Crystal; Space group; Case; Functional; Remark; Principal component of A(¹⁷⁷Hf) with the smallest absolute value [MHz]; ¹⁷⁷Hf A-tensor eigenvalue of intermediate magnitude [MHz]; ¹⁷⁷Hf principal hyperfine coupling constant (largest in magnitude) [MHz]
monoclinic hafnia; -; sulfur–titanium complex (S_O–Ti_Hf), charge -1, spin 1/2, on the O site with 3 Hf at a mean 2.08 Å, about C1 symmetry, nucleus: Hf with 6 O at 2.04 to 2.29 Å and 1 S at 2.49 Å, 3.95 Å from the atom with the most spin; HSE06 hybrid DFT; "hardly checked against measurements for such a metal; the isotropic part lacks core polarization"; 7.71; 7.84; 9.63
ordered Hf0.5Zr0.5O2; Pc, monoclinic; strontium–strontium complex (Sr_Hf–Sr_Hf), polar orthorhombic phase, Hf and Zr in alternate (001) planes, charge -1, spin 1/2, about C1 symmetry, nucleus: Hf with 7 O at 2.03 to 2.22 Å, 2.11 Å from the atom with the most spin; HSE06 hybrid DFT; "this charge is never the stable one; the isotropic part lacks core polarization"; -23.2; -24.5; -26.2